{"formula": "a free-standing (201) film of 8 cation layers cut from antipolar orthorhombic (Pbca) Hf0.5Zr0.5O2", "case": "indexed on a 10.0 × 5.2 × 5.1 Å cell, Hf and Zr in alternate planes, with 6 H2O taken up on each face per 75 Å² cell", "xc": "r2SCAN+rVV10", "remark": "not checked against measurements; some molecules are loosely bound and turn easily; sensitive to the arrangement of H", "separation of cation layers 1 and 2 (layer 1 at the face with the higher vacuum level) [Å]": 1.680, "separation of cation layers 2 and 3 (layer 1 at the face with the higher vacuum level) [Å]": 1.823, "separation of cation layers 3 and 4 (layer 1 at the face with the higher vacuum level) [Å]": 1.776, "separation of cation layers 4 and 5 (layer 1 at the face with the higher vacuum level) [Å]": 1.786, "separation of cation layers 5 and 6 (layer 1 at the face with the higher vacuum level) [Å]": 1.774, "separation of cation layers 6 and 7 (layer 1 at the face with the higher vacuum level) [Å]": 1.819}
{"formula": "a free-standing (0001) film of 4 cation layers cut from hexagonal (P-3m1) La2O3", "case": "indexed on a 3.9 × 3.9 × 6.1 Å cell, 2×2 cell, with 1 H2O taken up on each face per 53 Å² cell", "xc": "r2SCAN+rVV10", "remark": "not checked against measurements; it may have no barrier to the lower form; only metastable", "interlayer spacing between cation layers 1 and 2 (numbered from the surface, averaged over both faces) [Å]": 2.987, "interlayer spacing between cation layers 2 and 3 (numbered from the surface, averaged over both faces) [Å]": 3.158}
{"formula": "a free-standing (111) film of 5 cation layers cut from cubic (fluorite, Fm-3m) CeO2", "case": "at -2% biaxial strain, bare", "xc": "r2SCAN+rVV10", "remark": "not checked against measurements", "interlayer spacing between cation layers 1 and 2 (numbered from the surface, averaged over both faces) [Å]": 3.190, "interlayer spacing between cation layers 2 and 3 (numbered from the surface, averaged over both faces) [Å]": 3.210}
{"formula": "12-cation-layer free-standing (010) slab of C2/m θ-Al2O3", "case": "indexed on a 11.8 × 2.9 × 5.6 Å cell, bare", "xc": "r2SCAN+rVV10", "remark": "not checked against measurements", "interlayer spacing between cation layers 1 and 2 (numbered from the surface, averaged over both faces) [Å]": 1.653, "interlayer spacing between cation layers 2 and 3 (numbered from the surface, averaged over both faces) [Å]": 1.403, "interlayer spacing between cation layers 3 and 4 (numbered from the surface, averaged over both faces) [Å]": 1.476, "interlayer spacing between cation layers 4 and 5 (numbered from the surface, averaged over both faces) [Å]": 1.441, "interlayer spacing between cation layers 5 and 6 (numbered from the surface, averaged over both faces) [Å]": 1.457, "interlayer spacing between cation layers 6 and 7 (numbered from the surface, averaged over both faces) [Å]": 1.447}